low-density a-InGaZnO4 (ρ = 5.53 g/cm³), Zn atom (neighbours O at 1.94, 1.99, 2.02 and 2.07 Å; H at 1.67 Å; nearest metal Ga at 2.91 Å; 1.67 Å from the defect) at interstitial H (charge 0; as H on metal; nearest metals Zn at 1.7 Å, Zn at 1.7 Å, Ga at 3.0 Å, Zn at 3.3 Å and In at 3.4 Å) by LAK on r2SCAN geometries (remark: a learned potential made the glass; the structure isn't a minimum in HSE06; this form is never the stable one in HSE06) -> s-orbital spin population in the atom's PAW sphere -0.001 electrons, spin-up minus spin-down p occupancy of the atom's PAW sphere 0.009 electrons, l = 2 spin population in the atom's PAW augmentation sphere 0.081 electrons